First-principles data

With r2SCAN, we obtain for Mn at the (221)[1-10] Σ9 STGB of fcc Rh (1.15 solute atoms per nm²) (remark: this method missed its lab check) a segregation energy from its most stable site in bulk Rh (negative if bound) (most stable site) of -0.12 eV. With HSE06 on r2SCAN geometries, we obtain for an O atom (bonded to 2 Ga and 1 Zn; 3.49 Å from the defect) at interstitial H (charge -1; as a hydroxyl; nearest metals Ga at 2.5 Å, Zn at 2.5 Å, Zn at 2.5 Å, Ga at 3.0 Å and Ga at 3.0 Å) in a-Ga-Zn-O (cation ratio Ga:Zn = 2:1) (remark: such values missed their lab check; a learned potential made the glass; metals trap two of the electrons; includes a lasting rearrangement of the glass) a quadrupole coupling C_Q of ¹⁷O of 3.47 MHz. With r2SCAN-D4/SMD//B3LYP-D4, we obtain for the reaction Si(OSiH3)2F-OSiH3 + CH3COOH (aq, Si-O cleavage, SiO2 cluster model) (3 further explicit waters, etchant at 1 mol/L, associative path) (remark: this method missed its lab check) a Gibbs energy of the reactant complex relative to the separated reactants (25 °C) of 24.4 kJ/mol, a Gibbs energy of the first transition state relative to the separated reactants (Si-O forms, 25 °C) of 56.9 kJ/mol, a Gibbs energy of the intermediate relative to the separated reactants (adduct, 25 °C) of 51.3 kJ/mol, a Gibbs energy of the second transition state relative to the separated reactants (Si-O breaks and H transfer, 25 °C) of 79.0 kJ/mol and a Gibbs energy of the product complex relative to the separated reactants (25 °C) of 62.2 kJ/mol. Calculations on a Zn atom (bonded to 4 O; 3.48 Å from the defect) at interstitial H (charge -1; as H on metal; nearest metals Zn at 1.8 Å, Ga at 1.8 Å, Zn at 2.2 Å, Zn at 2.5 Å and Zn at 2.7 Å) in a-InGaZnO (In:Ga:Zn = 1:1:4) with r2SCAN (remark: not checked against measurements; a learned potential made the glass; usually not the lowest form at this charge; without the cell's charged background, about 0.2 eV higher per unit of positive charge; with the core hole its sign may differ) yield an initial-state Zn 1s binding-energy shift (relative to its element's mean in the defect-free film) of 0.13 eV and an initial-state Zn 1s binding-energy shift (relative to the same atom without the defect) of 0.10 eV. With ωB97M-V/SMD//B3LYP-D4, we obtain for the second transition state in the aqueous cleavage of the W-N bond of WO2(OH)-NHWO2OH (a cluster model of the oxidised surface of a nitride of W) by HO2⁻ (keeping its O-O bond) (3 further explicit waters, etchant at 1 mol/L, a path on which the metal first binds the new group; at this point: H transfer) a W-N Wiberg bond order (bond to the leaving group) of 0.26, an intrinsic atomic orbital charge on the central W of 2.03 e and an intrinsic atomic orbital charge on the leaving N of -0.96 e. With HSE06 on r2SCAN+rVV10 geometries, we obtain for polar orthorhombic (Pca21) ZrO2 with C on 1.56% of the anion sites and compensating vacancies on 1.56% of the O sites (stress-free, Zr32CO62 cell, lowest unconstrained path found for polarization reversal in 32 formula units) (remark: not checked against measurements; its saddle is one of uniform reversal) a switching barrier of 16.9 meV per formula unit. Calculations on an As vacancy near the interface of HfO2 on GaAs(110) (0.9 Å into the GaAs from interface 1, the upper (110) face of GaAs against HfO2, at a site bonded to 3 Ga + 1 Hf) with HISS (remark: one site in one model; a metastable level in HSE06; includes a wider rearrangement of the stack; the defect moves or rebonds away from this site; not converged with the cell's size; the same calculation in HSE06 missed its lab check) yield a transition level above valence band of GaAs (-1/-2) of 1.40 eV. With HSE06 on r2SCAN geometries, we obtain for an O atom (bonded to 1 In and 3 Zn; to 1 In and 2 Zn without the defect; 2.71 Å from the defect) at interstitial H (charge +1; as a hydroxyl; nearest metals Zn at 2.2 Å, Zn at 2.4 Å, Zn at 2.6 Å, Zn at 2.7 Å and In at 2.8 Å) in a-In-Zn-O (cation ratio In:Zn = 1:5) (remark: such values missed their lab check; a learned potential made the glass) a quadrupole coupling C_Q of ¹⁷O of 2.53 MHz. Calculations on dissociation of adsorbed H2 into 2 H adatoms on the Si-terminated Mo5Si3(110) surface with RPBE//rev-vdW-DF2 (remark: not checked against measurements) yield a reaction energy (each species adsorbed separately) of -0.86 eV. With TASK, we obtain for near-interface C_O plus H in an a-HfO2/a-InGaZnO4 stack (3.1 Å into the amorphous InGaZnO4 from interface 1) (remark: one site in one model; a metastable level in HSE06; includes a wider rearrangement of the stack; its depth differs with its charge; the same calculation in HSE06 missed its lab check) a transition level above valence band of amorphous InGaZnO4 (+2/+1) of 1.34 eV. With collision-limit rate theory on ωB97M-V//ωB97X-D3(BJ), we obtain for the vapor-phase ligand metathesis of Hf(C2H5)2F2 with Zn(C2H5)2 giving Hf(C2H5)3F and Zn(C2H5)F (remark: not checked against measurements; no saddle was found, and the real rate may be far lower; one step's saddle wasn't found in DFT) a log10 of an upper bound on the reaction probability per collision (100 °C, high-pressure limit) of -17.7, a log10 of an upper bound on the reaction probability per collision (200 °C, high-pressure limit) of -14.1, a log10 of an upper bound on the reaction probability per collision (300 °C, high-pressure limit) of -11.7 and a log10 of an upper bound on the reaction probability per collision (400 °C, high-pressure limit) of -10.0. Calculations on gaseous NH2Br (name: bromoamine) with G0W0@ωB97X-D3(BJ)//ωB97X-D3(BJ) (remark: not checked against measurements) yield a binding energy of occupied level 6 (counted from the highest, with levels of like energy grouped) of 23.8 eV and a binding energy of occupied level 7 (counted from the highest, with levels of like energy grouped) of 28.6 eV. Calculations on the niobium–lutetium complex (Nb_Hf–Lu_Hf) in monoclinic HfO2 (charge -1, spin 1/2, about C1 symmetry, nucleus: Nb with 7 O at 2.00 to 2.27 Å, part of the defect and with the most spin) with DD-PBE0 on HSE06 geometries (remark: not checked against measurements; the sign means little, as η is near 1) yield a quadrupole coupling eQVzz/h of ⁹³Nb of -114 MHz. With rev-vdW-DF2, we obtain for the reaction NiCp(NO)* → Ni(cyclo[CCHCHCHCH])(NO)* + H* on Ni/Si-terminated NiSi(111) precovered with 2.6 N(CH3)2 per nm² (1.16 nm² cell) (remark: the layer rearranges into a higher form than its reference, and a lower one may exist; a lower path may have been missed) a C-H distance in the transition state (breaking bond) of 1.64 Å, a magnitude of the transition state's imaginary frequency (rigid slab) of 891 cm-1, a net Bader charge on the adsorbate in the transition state of -2.84 e and a zero-point correction to the forward barrier of -0.24 eV. Calculations on Co on Ge's site in rutile GeO2 (space group P42/mnm) (net spin 0 μB at charge -1 and 1 μB at charge -2, in a metastable form at charge -2) with HISS (remark: a lower electronic state was found; this method missed its lab check) yield a transition level above valence band (-1/-2) of 4.05 eV and a transition level below conduction band (-1/-2) of 0.99 eV. With r2SCAN, we obtain for the silicon–nitrogen complex (Si_Y–N_O) in cubic Y2O3 (space group Ia-3, No. 206) (charge +2, on the Y site with 6 O at 2.25 to 2.33 Å) (remark: such values missed their lab check) an initial-state O 1s binding-energy shift from the perfect crystal (one atom 3.5 Å from the defect's centre) of 0.56 eV, an initial-state O 1s binding-energy shift from the perfect crystal (one atom 3.6 Å from the defect's centre) of 0.69 eV, an initial-state O 1s binding-energy shift from the perfect crystal (one atom 4.6 Å from the defect's centre) of 0.35 eV and an initial-state O 1s binding-energy shift from the perfect crystal (one atom 4.7 Å from the defect's centre) of 0.43 eV. Calculations on the titanium–phosphorus complex (Ti_Hf–P_Si) in zircon-type HfSiO4 (charge 0, C2v symmetry, local vibrational mode: the highest of 2) with r2SCAN (remark: may lie within the host's longitudinal optical band) yield a share of the mode's kinetic energy (on an O 1.52 Å from the defect's P, the higher in share of 2 such) of 0.27, a share of the mode's kinetic energy (on the defect's P) of 0.26, a share of the mode's kinetic energy (on an O 1.52 Å from the defect's P, the lower in share of 2 such) of 0.16, a share of the mode's kinetic energy (on an O 1.56 Å from the defect's P, the higher in share of 2 such) of 0.03, a share of the mode's kinetic energy (on an O 1.56 Å from the defect's P, the lower in share of 2 such) of 0.03 and an angle of the motion from the c axis (for the defect's P) of 8 degrees. With RPBE on r2SCAN geometries, we obtain for dissolved Rh in VN (space group P-6m2) (rich limits set by the pure elements or spontaneous vacancies, ignoring other compounds) (remark: the same calculation in r2SCAN missed its lab check) an equilibrium activation energy of diffusion by V vacancies, from its most stable site (V-rich) of 6.15 eV and an equilibrium activation energy of diffusion by V vacancies, from its most stable site (N-rich) of 4.20 eV. Calculations on the reaction O-SiH(NMe2)2* + H2O → O-Si(NMe2)2(OH)* + H2 (co-reactant's ligand exchange; following O-H* + SiH(NMe2)3 → O-SiH(NMe2)2* + HNMe2; the grafted Si is bonded to one O of the surface) on SiO2(101) (α-cristobalite, 4.9 single silanols/nm²) (1.63 nm² cell) with r2SCAN+rVV10 yield a Si-O distance at the transition state (a bond that the reaction forms) of 1.80 Å, a H-O distance at the transition state (a bond that the reaction forms) of 1.32 Å, a H-H distance at the transition state (a bond that the reaction forms) of 0.97 Å, a O-H distance at the transition state (a bond that the reaction breaks, shorter of two) of 1.10 Å, a O-H distance at the transition state (a bond that the reaction breaks, longer of two) of 1.21 Å and a Si-H distance at the transition state (a bond that the reaction breaks) of 1.70 Å. With PBEsol ΔSCF on r2SCAN+rVV10 geometries, we obtain for a C atom (bonded to 3 H and O; one of 4 alike) of intact adsorbed Ti(OMe)4 on Ir(111), with a quarter layer of O in fcc hollows (2×2) (coverage 0.98 per nm²) (remark: its lab check passed, but had no case like this; a bond of the surface opens) a core-level C 1s binding energy (from the Fermi level, calibrated to one measured line) of 285.24 eV. With rev-vdW-DF2, we obtain for CHC* on Al/Cu-terminated η2-CuAl(001) (b < c < a) (1.23 nm² cell) (remark: the surface itself rearranges) a work function (9.7 per nm²) of 3.36 eV, a mean Bader charge per adsorbate (9.7 per nm²) of -1.35 e, a work function (10.6 per nm²) of 3.48 eV and a mean Bader charge per adsorbate (10.6 per nm²) of -1.30 e. With LDA on r2SCAN+rVV10 geometries, we obtain for a substrate-free Hf0.5Zr0.5O2 film 6 cation layers thick, cut parallel to the (101) plane of the tetragonal P42/nmc crystal (indexed on a 3.6 × 3.6 × 5.2 Å cell, Hf and Zr in alternate planes, bare, doped with 2 Nd for Hf and 1 O vacancy per 45 Å² cell, dopants in the outermost cation layer) (remark: not checked against measurements; the doped film is only metastable) a solution energy (taking up hexagonal Nd2O3 and giving off monoclinic HfO2) of -1.109 eV per Nd and a change on doping in the vacuum-level step (face near the dopants minus far face) of -0.30 eV. Calculations on an ordered monolayer of the phosphonic acid C4H11O3P (R-PO(OH)2 → RPO3* + H2, R = butyl) on bare (111)-oriented aluminum surface (3.63 molecules per nm², 1 per cell) with rev-vdW-DF2 yield a number of gauche bonds in the tails of 0 per cell, a mean number of bonds to the surface of 3 per molecule and a mean bond length from the molecule's O to the surface's Al of 1.85 Å. Calculations on a single In adatom on bare RuAl(110) with transition-state theory on r2SCAN+rVV10 with rev-vdW-DF2's prefactor (remark: this method missed its lab check on barriers; the program warned about an electronic state; the slab's magnetism may be an artefact) yield a rate per path of hopping in the easiest direction (25 °C) of 1.5e+06 s⁻¹, a rate per path of hopping in the easiest direction (100 °C) of 2.9e+07 s⁻¹, a rate per path of hopping in the easiest direction (250 °C) of 8.4e+08 s⁻¹ and a rate per path of hopping in the easiest direction (400 °C) of 5.4e+09 s⁻¹. Calculations on silicon on the oxygen site (Si_O) in bixbyite Dy2O3 (with chemical potentials relative to the elements of 0 eV for Si and 0 eV for O) with r2SCAN with HSE06 band edges (remark: the guest's 4f shell is frozen; not checked against measurements) yield a formation energy with Fermi level at valence band top (charge +3) of -1.72 eV. Calculations on [Cu(C5HF6O2)(H2O)4]+ in water (octahedral, doublet, ligand bound by 2 carbonyl O; ligand, in any protonation state: hexafluoroacetylacetonate) with ωB97M-V/SMD//B3LYP-D4 with 12 explicit outer waters yield a total intrinsic atomic orbital charge on the outer waters of 0.43 e. With PBEsol, we obtain for the band of the N-C stretch of CH2 bonded to C and N (mixed with the rock of CH3 bonded to N; the higher in wavenumber of 2 such; one mode per cell) at the reacting site after the step Ge-H* + Hf(NEtMe)4 → Ge-Hf(NEtMe)3* + HNEtMe on (2×1)-reconstructed Ge(100) surface with each dimer atom capped by a single H (1.3 nm² cell) (remark: the product may have lower forms) a harmonic wavenumber of 1241 cm-1. With r2SCAN ΔSCF, we obtain for an Al atom (bonded to 4 O at 1.77 to 1.88 Å; 2.6 Å from the defect's centre; 2.5 Å into the amorphous Al2O3 from the electrode's outer plane) at H on O's site (1.0 Å outside the electrode's outer plane) in a stack of amorphous Al2O3 capacitor with Mo(110) electrodes and 6.2 excess O atoms per nm² (remark: atoms' shifts narrowly missed their lab check; one small model of the interface; the stack has a lower, rebuilt form; the oxide's binding energies are probably too high) a core-level Al 2p binding energy (from the Fermi level, calibrated to one measured line) of 74.43 eV. Calculations on vanadium (V, which isn't a vacancy) on Sn's site in rutile SnO2 (space group P42/mnm) (charge 0, spin 1/2, about D2h symmetry, nucleus: V with 6 O at 1.95 to 1.97 Å, part of the defect and with the most spin) with PBEsol on HSE06 geometries (remark: transition-metal guests' couplings missed their lab check; the orbital term is left out, and may be large) yield an isotropic ⁵¹V hyperfine coupling a of -44.2 MHz and an axial ⁵¹V hyperfine coupling b (A∥ = a + 2b) of -84.0 MHz. With r2SCAN+rVV10, we obtain for the 8-cation-layer unsupported (100) slab of anatase TiO2 (space group I41/amd) (2×1 cell, with 4 NH3 taken up on each face per 72 Å² cell) (remark: not checked against measurements) a mean bond length of NH2 bound to 2 cations (at the surface) of 2.13 Å, a mean Bader charge of NH2 bound to 2 cations (at the surface) of -0.53 e, a mean bond length of NH3 bound to 1 cation (at the surface) of 2.32 Å, a mean Bader charge of NH3 bound to 1 cation (at the surface) of 0.05 e, a mean bond length of O bound to 2 cations (at the surface) of 1.85 Å and a mean Bader charge of O bound to 2 cations (at the surface) of -1.08 e. With DD-PBE0 on HSE06 geometries, we obtain for the gallium–copper complex (Ga_Zn–Cu_Zn) in ZnO (charge +1, spin 1/2, about C1 symmetry, nucleus: Ga with 4 O at 1.84 to 1.87 Å, part of the defect, 3.37 Å from the atom with the most spin) (remark: rough, as it's sensitive to the k-mesh; the isotropic part lacks core polarization) an isotropic ⁶⁹Ga hyperfine coupling a of -1.00 MHz and an axial ⁶⁹Ga hyperfine coupling b (A∥ = a + 2b) of 0.43 MHz. Calculations on the TS geometry for migration of atomic phosphorus into the Ti5Si3(0001) surface terminated by both Si and Ti (2.1 P atoms/nm², between its most stable site on the surface and that up to 2.15 Å deep) with rev-vdW-DF2 yield a height of P above the clean surface's top atoms of 0.19 Å, a distance from P to the nearest Ti of 2.19 Å, a distance from P to the nearest Si of 2.33 Å and a Bader charge of P of -1.24 e.